DFT results

Within DFT (r2SCAN), Mg₂PtAu (#225) is found to have a ρ_calc of 11.13 g/cc, a formation energy with respect to competing phases of 23 meV per atom, an E_coh per atom of 3.87 eV per atom and a total DOS at the Fermi energy of 0.28 per eV per atom.
CuIn₂GeO₆ (#62) was studied in DFT (r2SCAN), where its average volume per atom equals 11.5 Å³/atom.
Within hybrid DFT (HSE06), RhSF (#186) is found to have a computed minimum vertical gap between the valence and conduction bands of 3.28 eV.
Sr5O3 (P-3) was studied in DFT (r2SCAN), where its heat of formation equals -2.18 eV per atom.
Fe₃CoGe₂ (#156) was studied in r2SCAN+rVV10, where its heat of formation equals -0.03 eV per atom.
Ca₇B₂ (#123) was studied in DFT (r2SCAN), where its average volume per atom equals 34.6 Å³/atom.
Within DFT (r2SCAN), W5Si2 (P4/nmm) (no spin) is found to have a ρ_calc of 15.61 g/cc, an E_coh per atom of 7.16 eV per atom and a total DOS at the Fermi energy of 0.296 per eV per atom.
the Fe₂Al₉ (10-2) surface (#14) was studied in DFT (r2SCAN), where its WF equals 4.13 eV.
Within r2SCAN+rVV10, Lu2In3P5 (Cmc21) is found to have an average volume per atom of 21.6 Å³/atom.
GdSI (Pmmn) was studied in DFT (r2SCAN), where its magnetisation μ_0M computed with the r²SCAN functional equals 0.00 T.
YNiBO4 (P-3m1) was studied in r2SCAN+U, where its ρ_calc equals 5.33 g/cc and its formation energy with respect to competing phases equals 337 meV per atom.
Within DFT (r2SCAN), Cu₂RuO₃ (#2) (remark: the magnetic order is undecided) is found to have a maximum local magnetic moment of 0.67 μB, a J_s of 0.17 T, an abs(P(E_F)) of 99 % and a min(E_non-FM) − E_FM of 2 meV per magnetic atom.
Within DFT (r2SCAN), PdAl2O4 (P2/m) is found to have a ρ_calc of 5.20 g/cc, a formation energy with respect to competing phases of 43 meV per atom, an E_coh per atom of 5.72 eV per atom and a total DOS at the Fermi energy of 0.06 per eV per atom.
In₂W₂O₅ (#71) was studied in DFT (r2SCAN), where its ρ_calc equals 8.68 g/cc, its formation energy with respect to competing phases equals 113 meV per atom, its E_coh per atom equals 5.52 eV per atom and its total DOS at the Fermi energy equals 0.25 per eV per atom.
Within DFT (r2SCAN), GeMo2N4 (Pc) is found to have a magnetic moment per atom of 0.00 μ_B/atom.
Y9Sb7O24 (R3m) was studied in r2SCANh, where its heat of formation equals -2.83 eV per atom.